Simulation summary

aqueous half-reaction [PtCl3(OH)3]²⁻ + 2 H⁺ + 2 e⁻ ⇌ [PtCl3(OH)]²⁻ + 2 H2O; ωB97M-V/SMD//B3LYP-D4 with 12 explicit outer waters (remark: the method's mean absolute error on like measurements is 0.19 V); standard potential E° vs. SHE: 1.08 V
[Ni(C$_6$H$_5$O$_7$)(H$_2$O)$_3$]− in water, octahedral, triplet, ligand bound by 1 alcohol OH and 2 carboxyl O, protonated at coordinated alcohol O; ligand, in any protonation state: citrate; ωB97M-V/SMD//B3LYP-D4 with 12 explicit outer waters; sum of IAO charges on the outer-shell water molecules: -0.24 e
loss of one H atom from adsorbed CH$_3$C(CH)OH to the Al/Co-terminated CoAl(110) surface, leaving CH$_3$C(CH)O* and H*; harmonic transition-state theory on optB88-vdW//rev-vdW-DF2 (remark: the same calculation in rev-vdW-DF2 missed its lab check on barriers); decadic logarithm of the forward rate coefficient in s⁻¹ at 200 °C: 10.0; decadic logarithm of the forward rate coefficient in s⁻¹ at 300 °C: 10.6; decadic logarithm of the forward rate coefficient in s⁻¹ at 400 °C: 11.0; log10(k$_{rev}$/s⁻¹) at 300 °C, per site at unit coverages: 2.3
the reaction MoF5(g) + 13/4 SiH3N(CH3)2(g) → MoSi2(s) + 5/4 SiF4(g) + 13/4 CH3NCH2(g) + 13/2 H2(g); optB88-vdW//rev-vdW-DF2 (remark: this method missed its lab check, putting depositions too far uphill); electronic reaction energy ΔE$_r$: -2.26 eV; ΔG$_{rxn}$ (200 °C, each gas at 1 bar): -6.53 eV; ΔG$_{rxn}$ (300 °C, each gas at 1 bar): -7.26 eV; ΔG$_{rxn}$ (400 °C, each gas at 1 bar): -8.01 eV
CNH* → NH* + C* on Hf/N-terminated HfN(100); rev-vdW-DF2 (remark: this method missed its lab check; the program warned about an electronic state; the barrier may be too low, as DFT didn't follow the whole path); reaction barrier measured from the adsorbed reactant: 1.34 eV
CoSi2 (space group Fm-3m), randomly placed B atoms on Si sites, 2.9 per 100 lattice sites, or 4% of the Si sites, atoms at rest, averaged over directions; r²SCAN + Kubo-Greenwood on PBEsol geometries (remark: not checked against measurements); electrical resistivity in the T → 0 limit: 63.0 μΩ cm; residual resistivity per unit defect concentration: 22 μΩ cm per % of sites
clean Ru(0001) surface, reaction Hf(NMe2)4 → Hf(NMe2)3* + NMe2* (Hf(NMe2)4 = tetrakis(dimethylamido)hafnium) at a full inhibitor layer of methanesulfonic acid (bound by MeSO3H → CH3SO3* + ½ H2; 5.7 per nm²), less one molecule per cell,, 1.57 nm² supercell, gas pressure 10 Pa; transition-state theory on optB88-vdW//r²SCAN+rVV10 (remark: not checked against measurements; from a constrained structure, not a true saddle; the final products' energy is unknown; with estimated vibrations); log10 of the site-normalised net rate (s⁻¹) at 150 °C, parallel reactions not considered: -43.5; log10 of the site-normalised net rate (s⁻¹) at 250 °C, parallel reactions not considered: -36.1; log10 of the site-normalised net rate (s⁻¹) at 350 °C, parallel reactions not considered: -31.4
fluorinated anatase TiO$_2$(101) carrying 10.3 F/nm², reaction Ti* + F* + Hhfac(g) → Ti(hfac)* + HF(g) at a top Ti atom (originally bonded to 4 O and 2 F), surface unit cell of 1.16 nm²; RPBE//r²SCAN+rVV10 (remark: not checked against measurements); reaction energy for uptake of the ligand: 1.32 eV